Si(100)-2×1 fully covered by F-Si-Si-F dimers, one impact of a neutral 25 eV Xe atom, incident along the normal, aimed at a point 0.1 Å from the highest Si atom, on a line that passes 0.59 Å from F 1.5 Å above the top and 0.10 Å from Si at the top, slab at 0 K, depths below the host's highest atom, negative above it; r2SCAN molecular dynamics (remark: one trajectory, not a mean); projectile nearest-neighbour distance after 1.3 fs 3.62 Å; projectile nearest-neighbour distance after 11.6 fs 3.01 Å; projectile nearest-neighbour distance after 22.4 fs 2.41 Å; projectile nearest-neighbour distance after 33.6 fs 2.00 Å; projectile nearest-neighbour distance after 36.1 fs 1.98 Å; projectile nearest-neighbour distance after 46.2 fs 2.23 Å